{"compound": "Sb5Si3Zr4", "space_group": "#115", "method": "r²SCAN", "net magnetic moment μ [μ_B/atom]": 0.00}
{"compound": "Cd2HgSeTe2", "space_group": "#36", "method": "r²SCAN+rVV10", "D_calc [g/cm3]": 6.46, "energy relative to the most stable decomposition products [meV/atom]": 35, "cohesive energy [eV atom⁻¹]": 2.29}
{"compound": "CaGe4O9", "space_group": "#5", "method": "DD-r²SCANH with spin-orbit coupling", "theoretical VBM–CBM gap [eV]": 6.86}
{"compound": "paralstonite barium calcium carbonate", "method": "r²SCAN+U ΔSCF, scaled to measurement", "est. first 4f-to-5d transition energy of Ce(III) in absorption [eV]": 3.57}
{"compound": "AlAs3Sr3", "space_group": "#64", "system": "(001)-oriented surface", "method": "r²SCAN", "CH4 adsorption energy ΔE_ads in the molecular state from r2SCAN [eV]": -0.16}
{"compound": "Ir2La6Pt", "space_group": "#162", "system": "(10-11)-oriented surface", "method": "GGA-PBEsol", "WF [eV]": 2.76}
{"compound": "Y2AuGa3", "space_group": "P3m1", "method": "r²SCAN", "rigidity modulus [GPa]": 53, "tensile modulus [GPa]": 133}
{"compound": "Cu2La3", "space_group": "#139", "system": "(110)-oriented surface", "method": "r²SCAN", "γ_surf [J/m^2]": 0.86}
{"compound": "O6SnSrTe", "space_group": "#149", "method": "derived from HSE06, and from the study of doping limits (r²SCAN, against HSE06's band edges)", "energy difference between the n-type and p-type doping limits [eV]": 2.60}
{"compound": "Al3GaSb4", "space_group": "#215", "method": "QSGW with the vertex", "vertex-corrected QSGW band gap [eV]": 1.33, "minimum vertical gap Eg,dir at the vertex-corrected QSGW level [eV]": 1.54}
{"compound": "inverse perovskite InNSc3", "system": "(100)-oriented surface", "method": "RPBE", "remark": "on the Sc2N side of (100), next to Sc", "Ea(H2(g) dissociative adsorption, RPBE) [eV]": 0.16, "activation barrier Ea for H2(ads) dissociation calculated with the RPBE functional [eV]": 0.34, "RPBE transition-state energy for H2 dissociation [eV]": 0.16, "RPBE energy of H2 fragments coadsorbed on neighboring sites [eV]": -1.31}
{"compound": "Ni6TaTi", "space_group": "#187", "method": "r²SCAN", "bulk modulus K [GPa]": 230}
{"compound": "CuBC4N4 (copper(I) tetracyanoborate)", "space_group": "#215", "system": "interstitial F", "method": "r²SCAN, against HSE06's band edges", "acceptor level above the VBM [eV]": 2.69, "depth ΔE of the deepest defect level from the closer of Ec and Ev [eV]": 2.14}
{"compound": "Ga8IrY2", "space_group": "#123", "system": "(001)-oriented surface", "method": "r²SCAN", "γ_surf [J/m^2]": 0.85}
{"compound": "CaCuSb", "space_group": "#194", "method": "r²SCAN", "D_calc [g/cm3]": 5.35, "energy relative to the most stable decomposition products [meV/atom]": -63, "cohesive energy [eV atom⁻¹]": 3.63}
{"compound": "delafossite CuO2Rh", "space_group": "#166", "method": "r²SCAN+U", "elongation of the Wulff shape": 1.4, "flatness of the equilibrium crystal shape": 1, "area fraction of the dominant facet family in the Wulff shape [%]": 74, "surface energy weighted by Wulff facet area fractions [J/m^2]": 1.32, "E_form (5 nm NP) [eV atom⁻¹]": -0.749, "sphericity of the Wulff shape": 0.88}
{"compound": "In4P4SZn", "space_group": "#160", "system": "interstitial F", "method": "a hydrogen-like model (on r²SCAN's band mass)", "remark": "a hydrogen-like estimate", "acceptor level above the VBM [eV]": 0.05, "depth ΔE of the deepest defect level from the closer of Ec and Ev [eV]": 0.05}
{"compound": "Al2LaPt3", "space_group": "#191", "system": "interstitial B", "method": "r²SCAN", "remark": "sensitive to the k-mesh", "binding energy (BE) of one additional B atom [eV]": -2.03}
{"compound": "HgWO4 (mercury tungstate)", "space_group": "#15", "method": "r²SCAN", "self-trapped hole level depth [eV]": 0.66, "hole self-trapping energy [eV]": 0.07, "energy level above the VBM of a hole self-trapped on O [eV]": 0.66}
{"compound": "Sc17SnB36", "space_group": "R-3m", "method": "r²SCAN", "formation energy from the elements [eV atom⁻¹]": -0.82}
{"compound": "Au2O8Sr5", "space_group": "#139", "system": "face: (0 0 1)", "method": "r²SCAN", "surface energy γ of the (001) face with its energetically favored termination [J/m^2]": 1.02, "WF of the (001) termination with the lowest surface energy [eV]": 3.81}
{"compound": "inverse spinel magnesium indium sulfide", "space_group": "#74", "system": "(011)-oriented surface", "method": "r²SCAN", "remark": "may be polar", "γ_surf [J/m^2]": 1.04}
{"compound": "Hf4N5Sc", "space_group": "#166", "method": "the RPA on the rivals' mixture (on r²SCAN's orbitals)", "RPA energy with respect to decomposition products [meV/atom]": 19}
{"compound": "Hf5N4Sc", "space_group": "#12", "method": "GGA-PBEsol", "formation energy from the elements [eV atom⁻¹]": -1.57}